Computed values

Within binary-encounter-Bethe (BEB) theory on G0W0 levels//ωB97X-D3(BJ), gaseous AlH(SiH3) (name: hydrido(silyl)aluminium) (remark: this method missed its lab check) is found to have a total electron-impact ionization cross section at the peak of 9.43 Å².

gaseous ScCl2Br (name: bromodichloroscandium) was studied in binary-encounter-Bethe (BEB) theory on G0W0 levels//ωB97X-D3(BJ) (remark: not checked against measurements), where its total electron-impact ionization cross section at the peak equals 14.4 Å² and its incident electron energy at maximum ionization cross section equals 66 eV.

gaseous LaF3 (name: lanthanum trifluoride) was studied in binary-encounter-Bethe (BEB) theory on G0W0 levels//ωB97X-D3(BJ) (remark: not checked against measurements), where its total electron-impact ionization cross section at the peak equals 8.71 Å² and its incident electron energy at maximum ionization cross section equals 102 eV.

Within binary-encounter-Bethe (BEB) theory on G0W0 levels//ωB97X-D3(BJ), gaseous PH2(OSiMe3) (name: (trimethylsiloxy)phosphine) (remark: this method missed its lab check) is found to have a total electron-impact ionization cross section at the peak of 18.6 Å².

gaseous IrO2(OH)2 (name: dihydroxodioxoiridium) was studied in binary-encounter-Bethe (BEB) theory on G0W0 levels//ωB97X-D3(BJ) (remark: not checked against measurements), where its total electron-impact ionization cross section at the peak equals 12.2 Å² and its incident electron energy at maximum ionization cross section equals 93 eV.

Within binary-encounter-Bethe (BEB) theory on G0W0 levels//ωB97X-D3(BJ), gaseous BN (name: boron mononitride) (remark: this method missed its lab check) is found to have a total electron-impact ionization cross section at the peak of 3.67 Å².

Within binary-encounter-Bethe (BEB) theory on G0W0 levels//ωB97X-D3(BJ), gaseous c-C5H10 (name: cyclopentane) (remark: this method missed its lab check) is found to have a total electron-impact ionization cross section at the peak of 14.2 Å².

gaseous ZnMe(SiCl3) (name: methyl(trichlorosilyl)zinc) was studied in binary-encounter-Bethe (BEB) theory on Hartree-Fock orbitals with an ωB97M-V threshold (remark: this method missed its lab check), where its total electron-impact ionization cross section at the peak equals 17.4 Å².

Within binary-encounter-Bethe (BEB) theory on G0W0 levels//ωB97X-D3(BJ), gaseous NbO(NH2)2 (name: diamidooxoniobium) (remark: not checked against measurements) is found to have a total electron-impact ionization cross section at the peak of 12.6 Å² and an incident electron energy at maximum ionization cross section of 77 eV.

gaseous TiH2 (name: titanium dihydride) was studied in binary-encounter-Bethe (BEB) theory on G0W0 levels//ωB97X-D3(BJ) (remark: not checked against measurements), where its total electron-impact ionization cross section at the peak equals 5.83 Å² and its incident electron energy at maximum ionization cross section equals 62 eV.

gaseous AsMe2(NHtBu) (name: (tert-butylamino)dimethylarsine) was studied in binary-encounter-Bethe (BEB) theory on G0W0 levels//ωB97X-D3(BJ) (remark: this method missed its lab check), where its total electron-impact ionization cross section at the peak equals 25.3 Å².

Within binary-encounter-Bethe (BEB) theory on G0W0 levels//ωB97X-D3(BJ), gaseous AuMe(C2H4) (name: (ethylene)(methyl)gold) (remark: not checked against measurements) is found to have a total electron-impact ionization cross section at the peak of 16.2 Å² and an incident electron energy at maximum ionization cross section of 72 eV.

gaseous BOF2 (name: difluorooxoboron) was studied in binary-encounter-Bethe (BEB) theory on G0W0 levels//ωB97X-D3(BJ) (remark: this method missed its lab check), where its total electron-impact ionization cross section at the peak equals 5.03 Å².

gaseous S(O)H2 (name: dihydridooxosulfur) was studied in binary-encounter-Bethe (BEB) theory on G0W0 levels//ωB97X-D3(BJ) (remark: this method missed its lab check), where its total electron-impact ionization cross section at the peak equals 5.83 Å².

gaseous GeH2(CO) (name: carbonyldihydridogermanium) was studied in binary-encounter-Bethe (BEB) theory on G0W0 levels//ωB97X-D3(BJ) (remark: this method missed its lab check), where its total electron-impact ionization cross section at the peak equals 7.65 Å².

Within binary-encounter-Bethe (BEB) theory on G0W0 levels//ωB97X-D3(BJ), gaseous SiH2BrI (name: bromoiodosilane) (remark: this method missed its lab check) is found to have a total electron-impact ionization cross section at the peak of 13.7 Å².

gaseous RuH (name: ruthenium monohydride) was studied in binary-encounter-Bethe (BEB) theory on G0W0 levels//ωB97X-D3(BJ) (remark: not checked against measurements), where its total electron-impact ionization cross section at the peak equals 8.12 Å² and its incident electron energy at maximum ionization cross section equals 64 eV.

Within binary-encounter-Bethe (BEB) theory on G0W0 levels//ωB97X-D3(BJ), gaseous CF2Cl (name: chlorodifluoromethyl radical) (remark: this method missed its lab check) is found to have a total electron-impact ionization cross section at the peak of 6.97 Å².

gaseous AlMe2(iPr-amd) (name: (N,N'-diisopropylacetamidinato)dimethylaluminium) was studied in binary-encounter-Bethe (BEB) theory on G0W0 levels//ωB97X-D3(BJ) (remark: this method missed its lab check), where its total electron-impact ionization cross section at the peak equals 36.9 Å².

gaseous PtBr(CO)2 (name: bromodicarbonylplatinum) was studied in binary-encounter-Bethe (BEB) theory on G0W0 levels//ωB97X-D3(BJ) (remark: not checked against measurements), where its total electron-impact ionization cross section at the peak equals 16.5 Å² and its incident electron energy at maximum ionization cross section equals 76 eV.

gaseous CCl3Br (name: bromotrichloromethane) was studied in binary-encounter-Bethe (BEB) theory on Hartree-Fock orbitals with an ωB97M-V threshold (remark: this method missed its lab check), where its total electron-impact ionization cross section at the peak equals 14.4 Å².

Within binary-encounter-Bethe (BEB) theory on Hartree-Fock orbitals with an ωB97M-V threshold, gaseous SbMe2(iPr) (name: isopropyldimethylantimony) (remark: this method missed its lab check) is found to have a total electron-impact ionization cross section at the peak of 18.8 Å².

Within binary-encounter-Bethe (BEB) theory on G0W0 levels//ωB97X-D3(BJ), gaseous VI2 (name: vanadium diiodide) (remark: not checked against measurements) is found to have a total electron-impact ionization cross section at the peak of 14.6 Å² and an incident electron energy at maximum ionization cross section of 58 eV.

Within binary-encounter-Bethe (BEB) theory on G0W0 levels//ωB97X-D3(BJ), gaseous ZrCp(NMe2)2 (name: (cyclopentadienyl)bis(dimethylamido)zirconium) (remark: not checked against measurements) is found to have a total electron-impact ionization cross section at the peak of 36.3 Å² and an incident electron energy at maximum ionization cross section of 70 eV.